Calculated properties

## initially bare Ir(100), after adsorbing 20.4 F per nm², reaction 1/2 F2(g) → F(surface), 1.18 nm² cell
rev-vdW-DF2//r2SCAN+rVV10 results
remark: r2SCAN+rVV10 missed its lab check; a rebuilt layer, which a real surface needn't reach
mean reaction energy (from zero up to this coverage): -2.20 eV
mean reaction energy (from 13.6 per nm² up to this coverage): -1.58 eV

## wurtzite GaN (P63mc, hexagonal), (Li_Ga–Be_i) defect complex, total spin moment of 1 μB in the +1 charge state and 0 μB in the 0 charge state
DD-r2SCAN results
remark: it has rearranged away from the named sites; the same atoms are lower as another defect; from an extrapolated curve; such values missed their lab check
relaxation energy (charge +1, from the geometry of charge 0): 0.61 eV
Huang Rhys factor (charge +1, from the geometry of charge 0): 15

## In_As close to the HfO2–InAs(001) interface, InAs In-terminated, 5.0 Å into the InAs from interface 2, the lower cation-terminated (001) face of InAs against HfO2, at a site bonded to 4 In
HSE06 results
remark: one site in one model; one charge is only metastable; this method missed its lab check
vertical level above valence band of InAs (charge +2 to +1): 0.32 eV
relaxation energy after the vertical transition (charge +2 to +1): 0.39 eV
vertical level above valence band of InAs (charge +1 to +2): -0.36 eV
relaxation energy after the vertical transition (charge +1 to +2): 0.28 eV
mass-weighted displacement ΔQ between the charge states (+2/+1): 4.6 amu^½ Å

## amorphous SiOₓ with x = 1.5 (modelled as Si44O66), reaction Si-O + NH3 → Si-NH2 + H-O of one molecule with one Si-O bond, at one 1.63 Å bond picked for a low product, with the attacked Si bonded to 4 O, and the leaving O to 2 Si at an angle of 153° to the bond
r2SCAN on r2SCAN+rVV10 geometries results
remark: the same calculation in r2SCAN+rVV10 missed its lab check on reaction energies; the glass is a bond-switching model
reaction energy (from the free gas and the empty glass, negative if favourable): 0.21 eV

## amorphous gallium zinc oxide with an atomic Ga:Zn ratio of 1:1, O atom (bonded to 1 Ga and 2 Zn; 3.56 Å from the defect) (the higher in coupling of 2 such) at an O vacancy holding one H (charge +1; as H on metal; the missing O was bonded to 2 Ga and 1 Zn; nearest metals Ga at 1.8 Å, Zn at 2.0 Å, Ga at 2.8 Å, Ga at 3.5 Å and Ga at 3.6 Å)
HSE06 on r2SCAN geometries results
remark: such values missed their lab check; a learned potential made the glass
quadrupole coupling C_Q of ¹⁷O: 5.14 MHz

## the reaction Ni(dmap)2* → Ni(CH3N(CH3)CHCH(CH3)O)(dmap)* + H* on Ni/Si-terminated NiSi(111) precovered with 5.2 Cl per nm², 1.54 nm² cell, dmap: 1-dimethylamino-2-propoxide
harmonic transition-state theory on r2SCAN+rVV10//rev-vdW-DF2 results
remark: the same calculation in rev-vdW-DF2 missed its lab check on clean surfaces' barriers; the layer rearranges into a higher form than its reference, and a lower one may exist; the search may have missed a lower arrangement of the layer; may be too fast, as any rise to the separated fragments isn't counted
log10 of the forward rate constant in s⁻¹ (200 °C): 0.8
log10 of the forward rate constant in s⁻¹ (300 °C): 3.0
log10 of the forward rate constant in s⁻¹ (400 °C): 4.5
log10 of the reaction probability per collision from the gas (300 °C, if the layer doesn't block it): 0.0

## GaSb (F-43m, cubic), one-dimensional strain normal to (100), laterally clamped
r2SCAN results
volume change (at 18% tensile strain): 18.0 %
volume change (at 21% tensile strain): 21.0 %
volume change (at 24% tensile strain): 24.0 %
volume change (at 27% tensile strain): 27.0 %
volume change (at 30% tensile strain): 30.0 %
volume change (at 33% tensile strain): 33.0 %

## 4H-SiC, (F_C–V_C) defect complex, kk configuration on C sites, total magnetic moment 0 μ_B for q = +1 and 1 μ_B for q = 0, metastable configuration for q = +1
DD-r2SCAN results
remark: one vibration describes it poorly; such values missed their lab check
Huang Rhys factor (charge +1, from the geometry of charge 0): 21
effective phonon energy (charge +1, along the +1/0 configuration coordinate): 30 meV
Huang Rhys factor (charge 0, from the geometry of charge +1): 15
effective phonon energy (charge 0, along the +1/0 configuration coordinate): 40 meV
emission width at 0 K (hole capture at charge 0): 0.32 eV

## α-quartz SiO2(10-10) with 7.6 vicinal silanols per nm², reaction O-H* + SiH3(NiPr2) → O-SiH3* + HNiPr2 (first ligand exchange), 1.31 nm² cell
ωB97M-V//r2SCAN+rVV10 with a CCSD(T) cluster correction results
remark: not checked against measurements
adsorption energy before reaction (negative if bound): -0.75 eV
reaction energy (from the separated reactants to the separated products): -0.70 eV
reaction energy (from the separated reactants to the adsorbed products, before desorption): -1.09 eV
desorption energy of the gaseous product: 0.38 eV

## interstitial N atom in the vicinity of the a-SiO2/a-InGaZnO4 interface, 1.8 Å into the amorphous InGaZnO4 from interface 2, bonded to 1 Ga + 2 O at charge +3, bonded to 1 In + 1 O + 1 Si + 1 Zn at charge -1
HSE06 results
remark: one site in one model; not converged with the cell's size; this method missed its lab check
effective correlation energy U (charge +2): 0.49 eV
effective correlation energy U (charge +1): 0.22 eV

## monoclinic HfO2 (P21/c, monoclinic), (La_Hf–Ta_Hf) defect complex, charge -1, spin 1/2, about C1 symmetry, nucleus: Hf with 7 O at 2.05 to 2.23 Å, 3.39 Å from the atom with the most spin
PBEsol on HSE06 geometries results
remark: hardly checked against measurements for such a metal; the isotropic part lacks core polarization
isotropic ¹⁷⁷Hf hyperfine coupling a: 25.6 MHz
axial ¹⁷⁷Hf hyperfine coupling b (A∥ = a + 2b): -0.47 MHz

## Ru at the Rh(111)/TaN(0001) coincidence interface with N-terminated WC-type TaN, substitutional solute on the Rh sublattice at 0.8 Å from the interfacial plane, 1.00 nm² per solute, 16:13 supercell matching, rotation 13.9°, in-plane strain in TaN of 1.5% and 1.5%
r2SCAN results
remark: not checked against measurements; an idealized interface, with no sites tried inside the TaN
segregation energy from a substitutional site in bulk Rh (negative if bound): 0.03 eV